Calculated properties

Task: estimate the HSE06 hybrid DFT result for the In_Hf–V_O complex in monoclinic HfO2 in P21/c, no. 14 (charge 0, spin 1/2, on the O site with 3 Hf at a mean 2.08 Å, about C1 symmetry, nucleus: In with 5 O at 2.12 to 2.32 Å, part of the defect and with the most spin) (remark: this charge is never the stable one; the isotropic part lacks core polarization).
Answer: isotropic hyperfine coupling constant a_iso for ¹¹⁵In 2938 MHz and b(¹¹⁵In) (A∥ = a + 2b) 73.1 MHz

Q: What does RPBE//r2SCAN+rVV10 give for the reaction Ti* + 4 F* + 3 Hhfac(g) → Ti vacancy + TiF(hfac)3(g) + 3 HF(g) at a top Ti atom (originally bonded to 4 O and 2 F) on anatase TiO2(101) covered with 10.3 F per nm² (1.16 nm² cell) (remark: r2SCAN+rVV10 missed its lab check on which materials etch; the last uptake includes an O atom's return to its site)?
A: The energy change of the overall reaction per etched atom is 2.98 eV.

Q: What does ωB97X-D3(BJ) give for gaseous AlMe(OSiH3)⁺ (singlet, cation of: methyl(siloxo)aluminium)?
A: The net atomic charge of aluminum in the Hirshfeld scheme is 1.03 e, the total Hirshfeld charge of the methyl group is 0.06 e and the Hirshfeld charge on the siloxo ligand is -0.10 e.

Q: What does r2SCAN meta-GGA give for a Zn atom (bonded to 4 O at 1.95 to 2.01 Å) in amorphous phase of In-Ga-Zn-O with 1:3:6 cation stoichiometry (defect-free, quenched sample 1) (remark: such values missed their lab check; a learned potential made the glass)?
A: The electric quadrupole interaction constant C_Q(⁶⁷Zn) is 14.9 MHz and the electric field gradient asymmetry parameter is 0.77.

Q: What does rev-vdW-DF2 give for solid W(C5H5)(CO)3H (molecular crystal, space group P21/c, 4 formula units per primitive cell) (remark: this method missed its lab check on differences between like compounds)?
A: The ΔZPE of sublimation is -2.6 kJ mol⁻¹.

Task: estimate the CCSD(T)//ωB97X-D3(BJ) result for the gas-phase dissociative electron attachment e⁻ + HfCl2(NH2) → HfCl(NH2) + Cl⁻ (remark: not checked against measurements; the spin-orbit correction may lower a closed shell slightly too much).
Answer: 0 K thermochemical threshold energy 1.54 eV

Q: What does DFT (PBEsol) give for the band of the Si-H stretch of SiH bonded to three Si (2 modes per cell) at the reacting site after the step Si2H6(g) → SiH3* + SiH3* (at two bonded surface atoms (bare Ge and bare Ge)) on otherwise hydrogen-terminated Si(110) surface (1.3 nm² cell) (remark: the product may have lower forms)?
A: The intensity-weighted mean harmonic frequency is 2088 cm⁻¹.

Q: What does ωB97M-V/SMD//B3LYP-D4 with no outer waters give for [MoO2(C7H5O3)(OH)(H2O)] in water (distorted octahedral, singlet, ligand bound by 1 carboxyl O and 1 phenolic O, protonated at carboxyl O; ligand, in any protonation state: salicylate)?
A: The Wiberg bond order from Mo to the ligand's phenolic O is 0.61, the Mo-O(carboxyl) bond order (Wiberg) is 0.21, the lowest molybdenum–oxido Wiberg bond order is 1.71, the largest Wiberg index of the Mo–oxido bonds is 1.73, the Mo–OH Wiberg bond index is 0.77 and the Mo–OH2 Wiberg bond index is 0.16.

Task: estimate the CCSD(T)//ωB97X-D3(BJ) result for the unimolecular decomposition of GeClI(g) to GeI(g) and Cl(g) (remark: not checked against measurements).
Answer: bond cleavage energy at 0 K 3.88 eV

Task: estimate the r2SCAN+rVV10//rev-vdW-DF2 result for Al(N(CH3)2)Cl adsorbed on Al-terminated RuAl(100) (remark: the same calculation in rev-vdW-DF2 missed its lab check).
Answer: E_form (ref. Al(s), CH4(g), NH3(g), HCl(g), H2(g)) -0.81 eV

Q: What does LAK + Boltzmann transport with a constant mean free path give for rock-salt SnP (r2SCAN structure) (remark: the same calculation in r2SCAN missed its lab check)?
A: The normal Hall coefficient at 295 K (low field, negative for n-type conduction) is -2.42 ×10⁻¹⁰ m³/C.

Q: What does DD-PBE0 give for H at an interstitial site in amorphous In-Ga oxide (In:Ga = 3:1 at. ratio) (mean over sites) (remark: a learned potential made the glass; not checked against measurements; leaves out levels buried in the valence band, so may be too shallow; some of its traps are shallow in r2SCAN, and may ionise in a larger cell)?
A: The filled Kohn-Sham defect level relative to the conduction band minimum (charge -1, as a hydroxyl beside two trapped electrons) is -1.34 eV.

Q: What does rev-vdW-DF2 give for C2 on Ru(0001) with 7.9 preadsorbed CO per nm² (1.02 nm² cell) (remark: this method missed its lab check on clean surfaces)?
A: The E_f (vs. CH4(g), H2(g)) is 3.36 eV and the change in adsorption energy relative to the clean surface (positive = weaker binding) is 0.42 eV.

Q: What does r2SCAN meta-GGA give for a hydroxyl's H at interstitial H (charge -1; with two electrons trapped on metals) in amorphous phase of In-Ga-Zn-O with 4:2:3 cation stoichiometry (remark: such values missed their lab check, which had only other elements; a learned potential made the glass; most sites may ionize in a larger cell; some sites include a lasting rearrangement of the glass; most sites are probably less stable than at charge +1)?
A: The ²H C_Q magnitude (mean of the 5 sites on O bonded to 2 In and 1 Zn) is 0.235 MHz, the size of the quadrupole coupling C_Q of ²H (mean over the 3 sites where its O is bonded to 3 In) is 0.224 MHz and the ²H C_Q magnitude (mean of the 4 sites on O bonded to 1 In and 2 Zn) is 0.253 MHz.

Q: What does B2GP-PLYP-D3(BJ)//ωB97X-D3(BJ) give for gas-phase Cl⁺ formation via e⁻ + FeCl → Fe + Cl⁺ + 2e⁻ (remark: not checked against measurements; a ground state's spin is unsure)?
A: The 0 K thermochemical threshold energy is 16.28 eV.

Task: estimate the LDA on r2SCAN+rVV10 geometries result for an unsupported 8-cation-layer ZrO2 (100) slab cleaved from the tetragonal P42/nmc phase (indexed on a 3.6 × 3.6 × 5.2 Å cell, at -1.5% biaxial strain, bare) (remark: not checked against measurements).
Answer: energy of the equally strained parent crystal relative to the unstrained bulk monoclinic (P21/c) phase 42.3 meV per cation

Q: What does DFT-LDA give for perovskite-type SrTiO3 ((001) film at -2% biaxial strain, space group I4cm) (remark: not checked against measurements)?
A: The computed energy band gap is 2.2 eV.

Q: What does HSE06-D3//r2SCAN+rVV10 give for N2 adsorbed on bare bixbyite-structured Y2O3(111) (coverage 0.52 per nm², intact)?
A: The adsorption energy E_ads (negative = exothermic) is -0.30 eV.

Task: estimate the PBEsol ΔSCF on r2SCAN+rVV10 geometries result for a C atom (in a molecule with no bond to the surface; bonded to O and Co; one of 6 alike) of intact adsorbed dicobalt hexacarbonyl tert-butylacetylene on amorphous SiO2 with a surface Si-CH3 density of 4.1 nm⁻² (coverage 0.69 per nm²) (remark: not checked against measurements; one small patch, and a learned potential made the glass; less sure, as electrons probably drifted into a level that the hole pulls down).
Answer: core-level C 1s binding-energy shift (relative to C bonded to O and Co in gaseous CCTBA) -0.89 eV

Q: What does ωB97M-V/SMD//B3LYP-D4 with 12 explicit outer waters give for the aqueous equilibrium [Hf(OH)2(H2O)6]²⁺ + NO3⁻ + H⁺ ⇌ [Hf(NO3)(OH)(H2O)5]²⁺ + 2 H2O (ligand, in any protonation state: nitrate) (remark: not checked against measurements, and ωB97M-V/SMD's mean absolute error on binding constants is 1.8 log units)?
A: The decadic logarithm of Keq at 25 °C is 3.8 and the standard molar Gibbs energy of reaction at 25 °C is -21.4 kJ mol⁻¹.

Task: estimate the r2SCAN meta-GGA result for Cu segregated at the Σ3 (112)[1-10] symmetric tilt grain boundary in fcc Al (substituting on the most compressed Al site, one solute atom per 0.78 nm²) (remark: this method missed its lab check).
Answer: ΔE_seg (bulk Al substitutional reference, negative = exothermic segregation) -0.24 eV

Q: What does RPBE//rev-vdW-DF2 give for the elementary step AlH2Cl* → AlHCl* + H* at the Al/Co-terminated (110) surface of CoAl?
A: The forward activation barrier from the adsorbed reactant is 0.00 eV and the saddle-point energy with respect to the gaseous reactant is -2.95 eV.

Q: What does transition-state theory on optB88-vdW//r2SCAN+rVV10 give for HfCl4 adsorbed on a-MoO3 surface (4.1 OH nm⁻²) representing the native oxide of molybdenum (1.46 nm² cell, gas at 10 Pa) (remark: not checked against measurements; one patch of a glass that a learned potential made)?
A: The log10 of the equilibrium fractional coverage by the intact molecule at 250 °C, ignoring reactions is -3.8.

Task: estimate the rev-vdW-DF2 result for SiN(CH3)2 adsorbed on Si-terminated C49-TiSi2(021) (axes a < c < b) (remark: this method missed its lab check).
Answer: reaction energy of formation from gaseous CH4, NH3, SiH4 and H2 0.54 eV

Task: estimate the binary-encounter-Bethe (BEB) theory on Hartree-Fock orbitals with an ωB97M-V threshold result for gaseous B(OiPr)3 (name: triisopropoxyborane) (remark: not checked against measurements).
Answer: total electron ionization (EI) cross-section maximum 29.2 Å² and energy of the electron-impact ionisation cross-section maximum 82 eV

Task: estimate the r2SCAN meta-GGA result for an O atom (bonded to 1 In and 2 Ga; to 1 In, 2 Ga and 1 Zn without the defect; 3.44 Å from the defect) at interstitial H (charge -1; as H on metal; nearest metals Ga at 1.7 Å, Zn at 1.8 Å, Ga at 2.5 Å, In at 2.9 Å and In at 3.2 Å) in a-InGaZnO4 obtained at a quenching rate of 3 K ps⁻¹ (remark: such values missed their lab check; a learned potential made the glass; usually not the lowest form at this charge).
Answer: ¹⁷O QCC (C_Q) 4.50 MHz and electric field gradient asymmetry parameter 0.23

Q: What does r2SCAN+rVV10 give for the reaction Si-H + HF → Si-F + H2 of one molecule with one Si-H bond in Si44N62H26 model of a-SiN:H with 20% hydrogen content (at one 1.49 Å bond picked as typical, with the attacked Si bonded to 1 H and 3 N, and the leaving H to 1 Si, in the product) (remark: the glass is a bond-switching model)?
A: The atoms-in-molecules (AIM) charge on the Si undergoing attack is 3.13 e and the Bader effective charge of the F atom originating from the molecule is -0.87 e.

Task: estimate the DFT-LDA result for wurtzite AlN with Si on 2.08% of the cation sites and C on 2.08% of the anion sites (stress-free, one quasi-random Al47SiCN47 cell, single domain) (remark: the same calculation in r2SCAN+rVV10 missed its lab check).
Answer: d33 5.9 pm/V, d31 -2.4 pm/V, d15 -3.1 pm/V and film piezoelectric modulus d33,f under substrate clamping, along c 4.44 pm/V

Q: What does r2SCAN+rVV10 give for a parallel-aligned van der Waals bilayer of HfS2 atop GaS undergoing the AbbA BcA to AbbA CaB sliding transition (sites lettered from the bottom, anions in capitals, strained to a common lattice) (remark: not checked against measurements; the shear stress is rough)?
A: The peak interlayer shear stress (out of AbbA BcA stacking) is 349 MPa.

Q: What does r2SCAN+rVV10//rev-vdW-DF2 give for the reaction SiI3CH2CHCH2(a) → SiI2CH2CHCH2(a) + I(a) on PtSi(011), Si termination, b < a < c axis convention (remark: not checked against measurements)?
A: The ΔE_rxn (species adsorbed separately) is -1.65 eV.

Q: What does r2SCAN + T-matrix and Boltzmann transport give for Cr on C's site in 3C-SiC in F-43m (charge +1, 3 unpaired electrons, Cr relaxed off the site, like an interstitial beside a vacancy, no free-carrier scattering, 1e20 defects/cm³) (remark: this method missed its lab check on dopants that give free carriers; the defect's scattering is probably a little low; leaves out scattering by the defect's spin or reorientation; may not be converged in the phonon mesh)?
A: The lattice thermal conductivity at 300 K with a boundary scattering length of 20 nm is 25.6 W m-1 K-1, the lattice thermal conductivity at 300 K with a boundary scattering length of 100 nm is 48.6 W m-1 K-1 and the lattice thermal conductivity at 300 K with a boundary scattering length of 1000 nm is 75.3 W m-1 K-1.

Task: estimate the r2SCAN-D4//ωB97X-D3(BJ) result for the gas-phase dissociation SH(OiPr) → SH + OiPr (remark: not checked against measurements).
Answer: bond cleavage energy at 0 K 2.39 eV